formula  case  method  ²⁵Mg nuclear quadrupole coupling constant [MHz]  asymmetry parameter η  integrated spin magnetization in the atom's Voronoi volume [electrons]  integrated s spin density inside the atomic PAW sphere [electrons]  p-projected spin magnetization within the atom's PAW sphere [electrons]  d contribution to the site's PAW-sphere spin magnetisation [electrons]
MgO  Sc_Mg–Vac_Mg complex, charge +2, spin 3/2, about C2v symmetry, nucleus: Mg with 6 O at 2.03 to 2.20 Å, 4.78 Å from the atom with the most spin, mean of 2 alike  HSE  3.76  0.06  0.005  -0.002  0.001  0.002